Simulation summary

According to MS-PBEl, Mo2RhCu [Pmmm] (on the lattice of Mo2RhPt) has a D(E) averaged from about 0.2 eV below to about 0.2 eV above E_F of 0.669 states/eV per atom and a mean magnitude of the group velocity on the Fermi surface of 4.467 10⁵ m/s.

At the r2SCAN+SOC level, HfAl3 [Pm-3m] (at 12 GPa) shows a D(E) averaged from about 0.2 eV below to about 0.2 eV above E_F of 0.381 states/eV per atom.

At the r²SCAN level, In3Al4P7 [R3m] (on the lattice of In3Al4As7) shows a computed band-gap energy of 1.55 eV.

According to r2SCAN+SOC, Y2ZrP3 [Fmmm] has an average volume per atom of 21.2 A^3/atom.

According to revTPSS, Be3Hg2ZnS6 [P3m1] has a computed band-gap energy of 0.44 eV.

At the rev-vdW-DF2 level, AuGaTe2 [I-42d] shows an enthalpy of formation of -0.23 eV atom⁻¹.

According to MS-B86bl, MgZn2O3 [I4/mmm] (+1.6% biaxial strain in the (001) plane, other dimensions held) has a strain energy E_s of 6.241 meV atom⁻¹ and an average of the two in-plane principal stresses (tension taken as positive) of 5.319 GPa.

At the HSE level, HfMoGe [Pnma] (+1% uniaxial strain along [010]) shows a computed band-gap energy of 0.00 eV.

According to GGA-PBEsol, Mg4Cd2TeSe5 [P1] (-1% uniaxial strain along [001]) has a lattice parameter a of 7.407 Å, a b of 7.445 Å, a lattice constant c of 7.355 Å, a ρ of 4.212 g/cc, an average nearest-neighbor distance of 2.592 Å and a d_min(Mg–first shell) of 2.554 Å.

At the revPBE0 level, ZnBi2TiO6 [R3] shows a computed band-gap energy of 4.82 eV.

According to LDA, SnS2 [Fd-3m] (-2.4% uniaxial strain along [001]) has an average volume per atom of 22.1 A^3/atom.

At the GGA-PBEsol level, Cd3Mg2Se5 [R3m] (+3.6% shear strain between [1-100] and [11-20]) shows a strain energy E_s of 1.960 meV atom⁻¹ and a shearing stress of 0.638 GPa.

At the HSE level, Ba2GeO4 [I4/mmm] shows an average volume per atom of 14.8 A^3/atom.

According to HSE, CaCd2Zn2S5 [R3m] has an average volume per atom of 24.2 A^3/atom.

According to HSE, YTa2Ge2 [I4/mmm] has a D(E) averaged from about 0.2 eV below to about 0.2 eV above E_F of 0.238 states/eV per atom.

At the r²SCAN level, KBiSeTe [R3m] shows an average volume per atom of 33.8 A^3/atom.

At the LDA+SOC level, tetragonal CsAgCl2 (remark: doubtful: it includes the strain energy of another functional's geometry) shows an enthalpy of formation of -1.34 eV atom⁻¹.

At the GGA-PBEsol level, Ti2PtNiGe2 [P-4m2] (remark: doubtful) shows a total (electronic + ionic) dielectric constant of 26.4.

According to rev-vdW-DF2, Ca2SCl2 [R-3m] (remark: doubtful) has a c-axis lattice thermal conductivity at room temperature of 1.276 W/m-K.

According to r²SCAN, K3RbF8 [Immm] has a ρ of 2.903 g/cc, an average nearest-neighbor distance of 2.212 Å, a lattice parameter a of 5.257 Å, a b of 7.375 Å, a lattice constant c of 10.47 Å and an average bond length from Rb to its 10 closest atoms of 2.823 Å.

At the r2SCAN+rVV10 level, BeAl2Se4 [I-4] shows an enthalpy of formation of -0.99 eV atom⁻¹.

At the r²SCAN level, Zr2GaSi2 [C2/c] shows a total EPC strength λ of 0.543 and an electron mean free path (EMFP) at room temperature of 4.355 nm.

At the HSE level, GaAuBi2 [R3m] shows an enthalpy of formation of 0.15 eV atom⁻¹.

According to SevenNet-l3i5 (machine-learned potential), hexagonal LiO [P63/mmc] (+1.5% shear strain between [0001] and [11-20]) has a strain energy E_s of 0.179 meV atom⁻¹ and a shearing stress of 0.458 GPa.